First-principles data

one HF molecule on unsupported monolayer h-BN containing a four-vacancy cluster (one N site and its three first neighbors) with substitutional O at its 6 edge sites, at the transition state for permeation; r2SCAN+rVV10; widening of the opening (mean in-plane move of the nearest atoms away from the guest) 0.01 Å; largest displacement of an atom of the sheet 0.03 Å; deformation energy of the sheet 0.04 eV; net spin moment 0.00 μB
single N2 molecule on a pristine freestanding hexagonal SiO2 bilayer, at the transition state for permeation; r2SCAN+rVV10; widening of the opening (mean in-plane move of the nearest atoms away from the guest) 0.04 Å; largest displacement of an atom of the sheet 0.08 Å; deformation energy of the sheet 0.08 eV; net spin moment 0.00 μB
single H2O molecule on a suspended graphene membrane with a nanopore left by one missing six-membered ring and 6 nitrogen atoms replacing the rim carbons, at the transition state for permeation; r2SCAN+rVV10; widening of the opening (mean in-plane move of the nearest atoms away from the guest) 0.01 Å; largest displacement of an atom of the sheet 0.02 Å; deformation energy of the sheet 0.01 eV; net spin moment 0.00 μB